Simulation summary

compound, space group, functional, vibrational free energy (50 K) [meV/atom], vibrational free energy (100 K) [meV/atom], vibrational free energy (200 K) [meV/atom], vibrational free energy (298 K) [meV/atom], vibrational free energy (600 K) [meV/atom], vibrational free energy (1000 K) [meV/atom]
YbCoGa5, P4/mmm, r2SCAN, 28, 24, 3, -28, -169, -414
Ge₃Sb₄O₁₂, I4̄3d, r2SCAN, 66, 63, 52, 32, -63, -244
La₆O₈Se, R3̄, r2SCAN, 43, 40, 25, 1, -115, -326
hafnium boride (Hf₃B₄), Immm, r2SCAN, 73, 71, 63, 47, -34, -197
SrPtSbO₆, P312, r2SCAN, 64, 62, 52, 33, -59, -236
RbKHg2As2, P-3m1, r²SCAN+rVV10, 16, 7, -25, -70, -250, -549
europium platinum germanide (EuPtGe₃), I4mm, r2SCAN, 23, 18, -7, -43, -197, -460
iridium germanide (IrGe₄), P3₁21, r2SCAN, 29, 26, 7, -23, -159, -398